We ran HSE06 on RuCaO₄ (No. 60) and found that its electronic permittivity is 4.58, its refractive index is 2.14, its birefringence is 0.294, its reflectance below the gap is 0.132 and its electronic polarisability is 10.3 Å³ per formula unit. We ran r2SCAN on Ti₄AlN₃ (No. 194) (T/K = 600) and found that its frequency below which heat is carried (50%) is 176 cm-1 and its frequency below which heat is carried (90%) is 267 cm-1. We ran r2SCAN on BiNa₃O₃ (No. 217) and found that its elastic constant (C11) is 81.9 GPa, its elastic constant (C12) is 26.6 GPa and its elastic constant (C44) is 29.8 GPa. When orthorhombic Nb₂Bi₂SrO₉ is calculated with r2SCAN, the rms displacement at 298 K (Sr, a) is 0.084 Å, the rms displacement at 298 K (Sr, b) is 0.078 Å, the rms displacement at 298 K (Sr, c) is 0.080 Å, the rms displacement at 298 K (Bi, a) is 0.099 Å, the rms displacement at 298 K (Bi, b) is 0.090 Å and the rms displacement at 298 K (Bi, c) is 0.098 Å.